When a Ti_Hf-V_O pair in monoclinic HfO₂ in P2₁/c (charge -1, spin 1/2, on the O site with 3 Hf at a mean 2.08 Å, about C1 symmetry, nucleus: O with 2 Hf at 2.02 to 2.09 Å and 1 Ti at 2.04 Å, 2.04 Å from the atom with the most spin) is calculated with HSE, the isotropic ¹⁷O hyperfine coupling a is 6.29 MHz, the axial ¹⁷O hyperfine coupling b (A∥ = a + 2b) is -1.50 MHz, the net spin on the atom (in its Voronoi cell) is 0.013 electrons, the net s spin on the atom (in its PAW sphere) is -0.001 electrons and the net p spin on the atom (in its PAW sphere) is -0.004 electrons.
When an As_Si-Hᵢ pair in quartz (SiO₂) in P3₂21 (charge -1, spin 1/2, about C1 symmetry, nucleus: O with 1 H at 0.97 Å and 1 Si at 1.60 Å, 3.01 Å from the atom with the most spin) is calculated with r2SCAN on HSE06 geometries (remark: this charge is never the stable one; in a test radical the isotropic part was over 25% off the all-electron value), the isotropic ¹⁷O hyperfine coupling a is -6.81 MHz and the axial ¹⁷O hyperfine coupling b (A∥ = a + 2b) is -2.30 MHz.